PtSi (platinum silicide) [#62], anti-site disordering, S_LRO = 0.76, versus 1 for the ordered crystal and 0 for random site occupancy
functional: LDA on PBEsol geometries
remark: the perfect host distorts too; the lattice partly rebuilt itself on relaxing; a cell changed shape, which a film might not allow
N(E_F): 0.27 states/(eV atom)
ΔE per atom with respect to the ideal crystal: 0.167 eV per atom

TiSi (titanium monosilicide) [#62], Ti lattice sites left vacant at random, 6% of Ti sites, equivalent to 3.1 per 100 total lattice sites
functional: DFT (PBEsol)
N(E_F): 0.48 states/(eV atom)

Al3Sc (scandium trialuminide) [#221], self-supporting film (orientation (110), thickness 3.03 nm), 21-layer slab, Al-terminated on both sides
functional: RPBE on rescaled r²SCAN geometries
N(E_F): 0.405 states/(eV atom)

TaSi2 (tantalum disilicide) [#180], Si randomly substituted for Ta, 37% of Ta sites, equivalent to 12.2 per 100 total lattice sites
functional: r²SCAN on PBEsol geometries
remark: the lattice partly rebuilt itself on relaxing
N(E_F): 0.29 states/(eV atom)

Ta2N (ditantalum nitride) [#164], Si randomly substituted for Ta, 9% of Ta sites, equivalent to 6.1 per 100 total lattice sites
functional: DFT (PBEsol)
remark: many defects may have changed form on relaxing; a cell changed shape, which a film might not allow
N(E_F): 0.41 states/(eV atom)

Ru (ruthenium) [#194], randomly located carbon interstitial defects (C_i), N_defects/N_sites = 3.1/100
functional: LDA on PBEsol geometries
N(E_F): 0.82 states/(eV atom)

NiSi (nickel monosilicide) [#62], self-supporting film (orientation (001), thickness 1.11 nm), slab of 16 atomic layers cleaved to leave Si 0.59 Å above the underlying Ni plane on each face
functional: r2SCAN meta-GGA
N(E_F): 0.378 states/(eV atom)

CoSi2 [Fm-3m], free-standing 2.97 nm thick (111) film, 29 atomic layers, both faces Si-terminated and cut 1.53 Å above the next Si layer
functional: r2SCAN meta-GGA
N(E_F): 0.339 states/(eV atom)

TiSi2 [Fddd], randomly placed interstitial O atoms, 2.9 per 100 lattice sites
functional: DFT (PBEsol)
remark: the interstitials may not be on their most stable site
N(E_F): 0.35 states/(eV atom)

RhAl (rhodium aluminide) [#221], self-supporting film (orientation (100), thickness 1.04 nm), 7-layer slab, Al-terminated on both sides
functional: PBEsol + non-self-consistent spin-orbit coupling on rescaled r²SCAN geometries
remark: the relaxation wasn't fully converged; functionals differ widely on its moments; run without spin, though it may be magnetic
N(E_F): 0.824 states/(eV atom)

Al3Nb (niobium trialuminide) [#139], Nb randomly substituted for Al, D0₂₂ structure, 3.1 defects per 100 lattice sites, i.e. 4% of the Al sublattice
functional: DFT (PBEsol)
N(E_F): 0.21 states/(eV atom)

CuAl2 (copper dialuminide) [#140], randomly located oxygen interstitial defects (O_i), N_defects/N_sites = 2.9/100
functional: DFT (PBEsol)
N(E_F): 0.31 states/(eV atom)